First-principles data

| crystal | case | functional | remark | result |
|---|---|---|---|---|
| am-Ga2O3 | 72 Ga atoms, undefected host, quenched structure no. 6 | r²SCAN with semicore states | such values missed their lab check; a learned potential made the glass | mean absolute ⁷¹Ga quadrupolar coupling constant C_Q over all sites 18.4 MHz; mean absolute ⁷¹Ga C_Q of the 37 GaO4 sites 18.4 MHz; mean absolute ⁷¹Ga C_Q of the 31 GaO5 sites 19.0 MHz; mean absolute ⁷¹Ga C_Q of the 4 GaO6 sites 13.3 MHz |
| amorphous indium gallium oxide with an atomic In:Ga ratio of 1:1 | 36 Ga atoms, undefected host, quenched structure no. 7 | r²SCAN with semicore states | such values missed their lab check; a learned potential made the glass | mean absolute ⁷¹Ga quadrupolar coupling constant C_Q over all sites 18.5 MHz; mean absolute ⁷¹Ga C_Q of the 25 GaO4 sites 18.0 MHz; mean absolute ⁷¹Ga C_Q of the 11 GaO5 sites 19.5 MHz |
| amorphous 10:1:1 indium-gallium-zinc oxide | 6 Ga atoms, undefected host, quenched structure no. 7 | LAK on r²SCAN geometries | such values missed their lab check; a learned potential made the glass | mean absolute ⁷¹Ga quadrupolar coupling constant C_Q over all sites 14.7 MHz; mean absolute ⁷¹Ga C_Q of the 4 GaO4 sites 13.1 MHz |
| amorphous In-Ga oxide (In:Ga = 1:5) | 60 Ga atoms, defect-free, quenched sample 5 | LAK on r²SCAN geometries | such values missed their lab check; a learned potential made the glass | mean absolute ⁷¹Ga quadrupolar coupling constant C_Q over all sites 17.6 MHz; mean absolute ⁷¹Ga C_Q of the 34 GaO4 sites 17.2 MHz; mean absolute ⁷¹Ga C_Q of the 25 GaO5 sites 17.2 MHz |
| amorphous InGaZnO4 (cooled at 3 K/ps) | 24 Ga atoms, defect-free, quenched sample 6 | r²SCAN with semicore states | such values missed their lab check; a learned potential made the glass | mean absolute ⁷¹Ga quadrupolar coupling constant C_Q over all sites 17.3 MHz; mean absolute ⁷¹Ga C_Q of the 18 GaO4 sites 18.0 MHz; mean absolute ⁷¹Ga C_Q of the 5 GaO5 sites 15.3 MHz |